F/Al(110) with 8.9 F atoms nm⁻² adsorbed on the originally clean surface, 0.90 nm² surface cell | r2SCAN+rVV10 (remark: a rebuilt layer, which a real surface needn't reach) | initial mean Bader charge on lifted surface Al with 5 bonds to added F: -0.07 e | mean q_Bader(Al) after modification, lifted surface Al bonded to 5 added F atoms: 2.63 e
Si(110)-H surface with 4.8 nm⁻² of additional adsorbed H on top of one H per top Si atom, 1.25 nm² surface cell | r2SCAN+rVV10 (remark: a rebuilt layer, which a real surface needn't reach) | initial mean Bader charge on lifted surface Si with 1 bonds to added H: 0.67 e | mean q_Bader(Si) after modification, lifted surface Si bonded to 1 added H atoms: 2.07 e
germanium (100) surface, initially bare with p(2×2) buckled dimers, with 3.1 × 10¹⁴ Cl atoms/cm² adsorbed, 1.28 nm² surface cell | r2SCAN+rVV10 | avg. Bader partial charge prior to modification, surface Ge binding 1 added Cl: 0.07 e | Q_Bader (mean, after modification) of surface Ge bonded to 1 added Cl: 0.49 e | mean Ge–Ge back-bond length before modification, for back bonds that stay intact, surface Ge bonded to 1 of the added Cl: 2.500 Å | mean Ge–Ge back-bond length after modification, intact back bonds of surface Ge bonded to 1 added Cl: 2.479 Å
wurtzite ZnO(10-10) slab with 17.9 hydrogen atoms adsorbed per square nanometer of its initially bare face, 1.34 nm² surface cell | r2SCAN+rVV10 (remark: a rebuilt layer, which a real surface needn't reach) | avg. Bader partial charge prior to modification, surface Zn binding 1 added H: 1.27 e | Q_Bader (mean, after modification) of surface Zn bonded to 1 added H: 1.18 e | mean d(Zn–O) of intact back bonds, pre-modification, surface Zn receiving 1 added H: 1.938 Å | avg. Zn-O back bond length, modified surface, intact bonds, surface Zn with 1 added H: 1.979 Å